orthorhombic Ag3 Cu1 F8 in C222 by r2SCAN+U => average Bader charge of Ag 1.27 e, average Bader charge of Cu 1.41 e, average Bader charge of F -0.65 e
Ca3In12Ga in P4/mmm by r2SCAN meta-GGA => average Bader charge of Ca 1.30 e, average Bader charge of In -0.31 e, average Bader charge of Ga -0.14 e
triclinic C16H10Br2F4N6O2 in P-1 by r2SCAN+rVV10 => average Bader charge of C 0.64 e, average Bader charge of H 0.27 e, average Bader charge of O -1.25 e, average Bader charge of N -1.30 e, average Bader charge of Br 0.06 e, average Bader charge of F -0.68 e
LaCu2As2O4Te2 in C2/m by r2SCAN meta-GGA => average Bader charge of La 2.26 e, average Bader charge of Cu 0.25 e, average Bader charge of As 1.51 e, average Bader charge of O -1.27 e, average Bader charge of Te -0.34 e
tetragonal Au8 Ta1 in I4/mmm by r2SCAN meta-GGA => average Bader charge of Ta 1.39 e, average Bader charge of Au -0.17 e
orthorhombic Fe1 V2 W1 in Pmma by r2SCAN meta-GGA => average Bader charge of V 0.77 e, average Bader charge of W -0.82 e, average Bader charge of Fe -0.71 e
monoclinic Ba2 O9 V3 in P2_1 by r2SCAN+U => average Bader charge of Ba 1.68 e, average Bader charge of V 2.23 e, average Bader charge of O -1.12 e
cubic Cl8 Fr6 Ra1 in Fm-3m by r2SCAN+rVV10 => average Bader charge of Fr 0.87 e, average Bader charge of Ra 1.62 e, average Bader charge of Cl -0.86 e
cubic Au3 Li1 Te4 Ti1 in P-43m by r2SCAN+rVV10 => average Bader charge of Li 0.89 e, average Bader charge of Au -0.37 e, average Bader charge of Ti 1.49 e, average Bader charge of Te -0.32 e
rhombohedral Ba4 Mn3 O12 Yb1 in R-3m by r2SCAN+U => average Bader charge of Ba 1.61 e, average Bader charge of Yb 2.19 e, average Bader charge of Mn 1.96 e, average Bader charge of O -1.21 e
orthorhombic Ag2 Ga2 Mg3 in Immm by r2SCAN meta-GGA => average Bader charge of Mg 1.53 e, average Bader charge of Ag -1.55 e, average Bader charge of Ga -0.74 e
tetragonal Rh5 Si2 Y3 in P4/mbm by r2SCAN meta-GGA => average Bader charge of Y 1.70 e, average Bader charge of Rh -1.25 e, average Bader charge of Si 0.58 e